Calculated properties

Task: estimate the GGA-PBEsol result for the Cd₃SeS₂(100) surface (Imm2) (d_slab = 8.4 Å).
Answer: theoretical band gap 1.6 eV

Task: estimate the r2SCANh result for ordered Cd₀.₂Mg₀.₅Hg₀.₃S₀.₈Te₀.₁Se₀.₁ (Pm).
Answer: theoretical band gap 1.3 eV

Task: estimate the GGA-PBE result for the (11-20) surface of GaAl3P2Sb2 (R3m) (10.4 Å film).
Answer: theoretical band gap 0.6 eV

Task: estimate the GGA-PBEsol result for Ag₂PdO₂ (Immm).
Answer: theoretical band gap 0.0 eV

Task: estimate the HSE result for 1T-HfSe2 (P-3m1).
Answer: theoretical band gap 0.9 eV
As measured, it has a band gap of 1.1 eV.

Q: What does r²SCAN give for the cuprite Cu₂O(111) surface (d_slab = 12.1 Å)?
A: The theoretical band gap is 0.7 eV.
As measured, bulk Cu2O (Pn-3m) has a band gap of 2.1 eV (298 K).

Task: estimate the BLYP result for the Hf₂Pd(100) surface (I4/mmm) (d_slab = 6.5 Å).
Answer: theoretical band gap 0.0 eV

Q: What does HSE03 give for KLaTi₂O₆ (I-42m)?
A: The theoretical band gap is 3.2 eV.